compound; case; functional; remark; result
bare Ta(110); ordered monolayer of the phosphonic acid C11H25O4P (R-PO(OH)2 → RPO3H* + ½ H2, R = 11-hydroxyundecyl), 3.72 molecules per nm², 2 per cell; rev-vdW-DF2; not checked against measurements; "energy change per molecule on reaction of the gas with the uncoated surface (negative if energy is released) -3.92 eV; area-normalized reaction energy with respect to the uncoated substrate and the vapor (negative values favorable) -14.6 eV/nm²; work function of the unfunctionalized surface 5.02 eV"
bare Pt(111); ordered monolayer of the thiol C10H5F17S (R-SH → RS* + ½ H2, R = 1H,1H,2H,2H-perfluorodecyl), 3 molecules per nm², 1 per cell; rev-vdW-DF2; not checked against measurements; "energy change per molecule on reaction of the gas with the uncoated surface (negative if energy is released) -2.16 eV; area-normalized reaction energy with respect to the uncoated substrate and the vapor (negative values favorable) -6.5 eV/nm²; work function of the unfunctionalized surface 5.98 eV"
clean Ru(0001); ordered monolayer of the thiol C6H6S (R-SH → RS* + ½ H2, R = phenyl), 3.97 molecules per nm², 2 per cell; rev-vdW-DF2; "not checked against measurements; a ring has leant over, and binds through its carbons"; "energy change per molecule on reaction of the gas with the uncoated surface (negative if energy is released) -2.58 eV; area-normalized reaction energy with respect to the uncoated substrate and the vapor (negative values favorable) -10.2 eV/nm²"
clean Nb(110); ordered monolayer of the thiol C18H38S (R-SH → RS* + ½ H2, R = octadecyl), 3.72 molecules per nm², 2 per cell; BEEF-vdW on rev-vdW-DF2 geometries; not checked against measurements; "energy change per molecule on reaction of the gas with the uncoated surface (negative if energy is released) -3.70 eV; work function of the unfunctionalized surface 4.68 eV"
bare β-Ga2O3(010); ordered monolayer of the amine C8H19N (R-NH2 → RNH2*, R = octyl), 2.91 molecules per nm², 2 per cell; BEEF-vdW on rev-vdW-DF2 geometries; "not checked against measurements; the uncoated surface has a lower, rebuilt form; includes a rearrangement of the surface"; energy change per molecule on reaction of the gas with the uncoated surface (negative if energy is released) -1.92 eV
clean Ag(111); ordered monolayer of the carboxylic acid C7HF5O2 (R-COOH → RCOO* + ½ H2, R = pentafluorophenyl), 3.97 molecules per nm², 2 per cell; BEEF-vdW on rev-vdW-DF2 geometries; not checked against measurements; "energy change per molecule on reaction of the gas with the uncoated surface (negative if energy is released) -0.52 eV; work function of the unfunctionalized surface 4.64 eV"
clean Cu(100); ordered monolayer of the alcohol C12H26O (R-OH → RO* + ½ H2, R = dodecyl), 4.51 molecules per nm², 2 per cell; BEEF-vdW on rev-vdW-DF2 geometries; not checked against measurements; "energy change per molecule on reaction of the gas with the uncoated surface (negative if energy is released) -0.96 eV; work function of the unfunctionalized surface 4.73 eV"
clean rutile TiO2 (110) surface; ordered monolayer of the phosphonic acid C4H11O3P (R-PO(OH)2 → RPO3H* + H*, R = butyl, H* on a surface anion), 3.49 molecules per nm², 2 per cell; r2SCAN+rVV10 on rev-vdW-DF2 geometries; "not checked against measurements; sensitive to the slab's thickness; protons moved, so the layer isn't quite the equation's product"; energy change per molecule on reaction of the gas with the uncoated surface (negative if energy is released) -2.85 eV